When $\mathrm{Rh_{Si}}$ in β-silicon nitride (P6$_3$/m) (net spin 2 μB at charge -1 and 3 μB at charge -2) is calculated with DD-r2SCAN, the mass-weighted lattice relaxation ΔQ between the -1 and -2 charge states is 1.74 amu^½ Å and the max. atomic displacement, -1/-2 is 0.16 Å.